Simulation summary

Task: estimate the PBE0-D3(BJ)/SMD//B3LYP-D4 with no outer waters result for the reaction of [Ge(OH)6]²⁻ with C3H6O3 in water to give [Ge(C3H4O3)(OH)4]²⁻ plus 2 H2O (ligand, in any protonation state: L-lactate) (remark: not checked against measurements, and ωB97M-V/SMD's mean absolute error on binding constants is 9.3 log units).
Answer: log_10 K (25 °C) 14.8

Task: estimate the ωB97M-V/SMD//B3LYP-D4 with 12 explicit outer waters plus a DLPNO-CCSD(T) correction found without them result for the binding of C6H8O7 to aqueous [B(OH)4]⁻, giving [B(C6H5O7)(OH)]⁻ with release of 3 H2O (ligand, in any protonation state: citrate) (remark: not checked against measurements, and ωB97M-V/SMD's mean absolute error on binding constants is 2.5 log units).
Answer: log_10 K (25 °C) 7.1

Task: estimate the ωB97M-V/SMD//B3LYP-D4 with no outer waters result for the reaction [Ti(OH)4(H2O)2] + NH3 ⇌ [Ti(NH3)(OH)4(H2O)] + H2O in aqueous solution (remark: not checked against measurements, and ωB97M-V/SMD's mean absolute error on binding constants is 9.3 log units).
Answer: log_10 K (25 °C) 3.0 and standard free energy of reaction (ΔG°_r, 25 °C) -17.1 kJ mol⁻¹

Q: What does ωB97M-V/SMD//B3LYP-D4 with no outer waters give for the formation of [Pt(C2H4NO2)(OH)3(H2O)] from [Pt(OH)4(H2O)2] and C2H5NO2 in aqueous solution with release of 2 H2O (ligand, in any protonation state: glycinate) (remark: not checked against measurements, and ωB97M-V/SMD's mean absolute error on binding constants is 9.3 log units)?
A: The log_10 K (25 °C) is 16.8 and the standard free energy of reaction (ΔG°_r, 25 °C) is -95.7 kJ mol⁻¹.

Q: What does PBE0-D3(BJ)/SMD//B3LYP-D4 with no outer waters give for the formation of [WO(C3H2O4)(OH)(H2O)2] from [WO(OH)3(H2O)2] and C3H4O4 in aqueous solution with release of 2 H2O (ligand, in any protonation state: malonate) (remark: not checked against measurements, and ωB97M-V/SMD's mean absolute error on binding constants is 9.3 log units)?
A: The log_10 K (25 °C) is 6.8.

Q: What does PBE0-D3(BJ)/SMD//B3LYP-D4 with 12 explicit outer waters give for the ligand substitution [TiO(H2O)5]²⁺ + C6H6O3 ⇄ [Ti(C6H5O3)(OH)(H2O)3]²⁺ + 2 H2O in aqueous medium (ligand, in any protonation state: maltolate) (remark: not checked against measurements, and ωB97M-V/SMD's mean absolute error on binding constants is 2.5 log units)?
A: The log_10 K (25 °C) is 8.2.

Task: estimate the ωB97M-V/SMD//B3LYP-D4 with no outer waters result for the aqueous equilibrium [Hf(OH)2(H2O)6]²⁺ + C6H6O3 ⇌ [Hf(C6H5O3)(OH)(H2O)4]²⁺ + 3 H2O (ligand, in any protonation state: maltolate) (remark: not checked against measurements, and ωB97M-V/SMD's mean absolute error on binding constants is 9.3 log units).
Answer: log_10 K (25 °C) 11.7 and standard free energy of reaction (ΔG°_r, 25 °C) -66.5 kJ mol⁻¹

Task: estimate the DLPNO-CCSD(T)/CBS//B3LYP-D4 plus ωB97M-V/SMD solvation with no outer waters result for the aqueous equilibrium [CrO2(OH)2] + C2H4O2 ⇌ [CrO3(C2H4O2)] + H2O (ligand, in any protonation state: acetate) (remark: not checked against measurements, and ωB97M-V/SMD's mean absolute error on binding constants is 9.3 log units; a large T1 diagnostic).
Answer: log_10 K (25 °C) 0.1

Task: estimate the r2SCAN-D4/SMD//B3LYP-D4 with 12 explicit outer waters result for the reaction [Zr(OH)4(H2O)2] + C8H6O4 ⇌ [Zr(C8H4O4)(OH)2(H2O)3] + H2O in aqueous solution (ligand, in any protonation state: phthalate) (remark: not checked against measurements, and ωB97M-V/SMD's mean absolute error on binding constants is 2.5 log units).
Answer: log_10 K (25 °C) 7.5

Task: estimate the LC-ωPBE-D3(BJ)/SMD//B3LYP-D4 with no outer waters result for the formation of [Mo(C2H4NO2)(OH)3(H2O)] from [Mo(OH)4(H2O)2] and C2H5NO2 in aqueous solution with release of 2 H2O (ligand, in any protonation state: glycinate) (remark: not checked against measurements, and ωB97M-V/SMD's mean absolute error on binding constants is 9.3 log units).
Answer: log_10 K (25 °C) 10.0

Q: What does PBE0-D3(BJ)/SMD//B3LYP-D4 with no outer waters give for the aqueous complexation of [MoO(OH)3(H2O)] by C2H4O2 to produce [MoO(C2H3O2)(OH)2(H2O)2] (ligand, in any protonation state: acetate) (remark: not checked against measurements, and ωB97M-V/SMD's mean absolute error on binding constants is 9.3 log units)?
A: The log_10 K (25 °C) is -0.6.

Q: What does ωB97M-V/SMD//B3LYP-D4 with 12 explicit outer waters give for the aqueous equilibrium [Hf(OH)2(H2O)6]²⁺ + C2H4O3 ⇌ [Hf(C2H2O3)(H2O)6]²⁺ + 2 H2O (ligand, in any protonation state: glycolate) (remark: not checked against measurements, and ωB97M-V/SMD's mean absolute error on binding constants is 2.5 log units)?
A: The log_10 K (25 °C) is 7.8 and the standard free energy of reaction (ΔG°_r, 25 °C) is -44.5 kJ mol⁻¹.

Q: What does r2SCAN-D4/SMD//B3LYP-D4 with 12 explicit outer waters give for the reaction [Ru(OH)4(H2O)2] + C2H4O2 ⇌ [Ru(C2H3O2)(OH)3(H2O)2] + H2O in aqueous solution (ligand, in any protonation state: acetate) (remark: not checked against measurements, and ωB97M-V/SMD's mean absolute error on binding constants is 2.5 log units)?
A: The log_10 K (25 °C) is 2.3.

Q: What does r2SCAN-D4/SMD//B3LYP-D4 with no outer waters give for the reaction [WO2(OH)2(H2O)2] + C2H4O2 ⇌ [WO2(C2H3O2)(OH)(H2O)2] + H2O in aqueous solution (ligand, in any protonation state: acetate) (remark: not checked against measurements, and ωB97M-V/SMD's mean absolute error on binding constants is 9.3 log units)?
A: The log_10 K (25 °C) is -0.5.

Q: What does r2SCAN-D4/SMD//B3LYP-D4 with 12 explicit outer waters give for the aqueous equilibrium [As(C2H4NO2)(OH)5]⁻ + C2H5NO2 ⇌ [AsO(C2H4NO2)2(OH)2]⁻ + 2 H2O (ligand, in any protonation state: glycinate) (remark: not checked against measurements, and ωB97M-V/SMD's mean absolute error on binding constants is 2.5 log units)?
A: The log_10 K (25 °C) is -7.1.

Q: What does PBE0-D3(BJ)/SMD//B3LYP-D4 with no outer waters give for the aqueous-phase conversion of [WO2(C2HO4)(C2O4)(H2O)]⁻ to [WO(C2HO4)(C2O4)2(H2O)]⁻ by C2H2O4 with release of H2O (ligand, in any protonation state: oxalate) (remark: not checked against measurements, and ωB97M-V/SMD's mean absolute error on binding constants is 9.3 log units)?
A: The log_10 K (25 °C) is -4.3.